Calculated properties

Formula, Symmetry, System, Functional, Result, experiment
Bi4S3Se3, C2/m, -, MACE-MPA-0+D3(BJ) (machine-learned potential), average volume per atom 27.0 Å³ per atom, -
lead monoselenide, Cmcm, "two-dimensional structure, 3 layers", LDA (VWN), computed electronic band gap 0.89 eV, "bulk PbSe (cubic, Fm-3m): band gap 0.28 eV (direct)"